Computed values

With HSE06, we obtain for the Se<sub>Al</sub> defect in monoclinic Ag<sub>2</sub>Al<sub>2</sub>Se<sub>3</sub>S [C2, #5] (remark: further charges may be stable) an E(0/+1) - E<sub>VBM</sub> of 0.76 eV, an E<sub>CBM</sub> - E(0/+1) of 1.74 eV, an E(-1/0) - E<sub>VBM</sub> of 1.18 eV, an E<sub>CBM</sub> - E(-1/0) of 1.32 eV, an E(-3/-1) - E<sub>VBM</sub> of 2.35 eV and an E<sub>CBM</sub> - E(-3/-1) of 0.15 eV.

Calculations on Sb vacancy in BiSnSbO6 [P312] with HSE06 (remark: further charges may be stable) yield an E(-1/0) - E<sub>VBM</sub> of 0.53 eV, an E<sub>CBM</sub> - E(-1/0) of 2.91 eV, an E(-2/-1) - E<sub>VBM</sub> of 1.04 eV, an E<sub>CBM</sub> - E(-2/-1) of 2.41 eV, an E(-3/-2) - E<sub>VBM</sub> of 1.23 eV and an E<sub>CBM</sub> - E(-3/-2) of 2.22 eV.

With HSE06, we obtain for Mg on Hf's site next to interstitial H in monoclinic HfO2 [P21/c] an E(-3/-1) - E<sub>VBM</sub> of 4.72 eV and an E<sub>CBM</sub> - E(-3/-1) of 0.97 eV.

Calculations on the Cl<sub>O</sub> defect in orthorhombic perovskite PrInO<sub>3</sub> (site 4c at 0.45 0.25 0.62) with r2SCAN with HSE06 band edges (remark: 4f levels left out) yield an E(0/+1) - E<sub>VBM</sub> of 4.19 eV and an E<sub>CBM</sub> - E(0/+1) of 0.01 eV.

Calculations on B on C's site in Al2CS [I-42d] with r2SCAN with HSE06 band edges yield an E(+1/+2) - E<sub>VBM</sub> of 0.14 eV, an E<sub>CBM</sub> - E(+1/+2) of 2.38 eV, an E(0/+1) - E<sub>VBM</sub> of 0.82 eV, an E<sub>CBM</sub> - E(0/+1) of 1.71 eV, an E(-1/0) - E<sub>VBM</sub> of 1.63 eV and an E<sub>CBM</sub> - E(-1/0) of 0.90 eV.

Calculations on the Zn<sub>Sc</sub> defect in trigonal FrSc(SeO<sub>4</sub>)<sub>2</sub> [P-3, #147] with r2SCAN with HSE06 band edges (remark: further charges may be stable) yield an E(-1/0) - E<sub>VBM</sub> of 1.89 eV and an E<sub>CBM</sub> - E(-1/0) of 4.32 eV.

Calculations on F on Se's site in Cd2TeSe [P-4m2] with HSE06 yield an E(0/+1) - E<sub>VBM</sub> of 1.34 eV and an E<sub>CBM</sub> - E(0/+1) of 0.01 eV.

With HSE06, we obtain for the Vac<sub>S</sub> defect in monoclinic PdGeS<sub>3</sub> [C2/m, #12] (site 4i at 0.42 0 0.71) an E(-1/0) - E<sub>VBM</sub> of 1.79 eV, an E<sub>CBM</sub> - E(-1/0) of 0.44 eV, an E(-2/-1) - E<sub>VBM</sub> of 2.17 eV and an E<sub>CBM</sub> - E(-2/-1) of 0.05 eV.

Calculations on the Ga<sub>Hf</sub>–F<sub>O</sub> complex in monoclinic HfZrO<sub>4</sub> [Pc, #7] (an ordered alloy) with PBE0 yield an E(0/+1) - E<sub>VBM</sub> of 1.03 eV.

With r2SCAN with HSE06 band edges, we obtain for interstitial H in Sr5Ga6O14 [P21/c] an E(-1/+1) - E<sub>VBM</sub> of 3.63 eV and an E<sub>CBM</sub> - E(-1/+1) of 1.13 eV.

Calculations on the Mg<sub>Sc</sub> defect in monoclinic YSc<sub>3</sub>O<sub>6</sub> [P2<sub>1</sub>/m, #11] (site 2e at 0.45 0.25 0.33) with HSE06 yield an E(-1/+1) - E<sub>VBM</sub> of 0.60 eV and an E<sub>CBM</sub> - E(-1/+1) of 3.67 eV.

Calculations on In on Te's site in In2TeO6 [P321] (site 1a at 0 0 0) with DD-RSH-CAM yield an E(0/+2) - E<sub>VBM</sub> of 1.77 eV, an E<sub>CBM</sub> - E(0/+2) of 2.66 eV, an E(-2/0) - E<sub>VBM</sub> of 2.32 eV, an E<sub>CBM</sub> - E(-2/0) of 2.11 eV, an E(-3/-2) - E<sub>VBM</sub> of 3.66 eV and an E<sub>CBM</sub> - E(-3/-2) of 0.77 eV.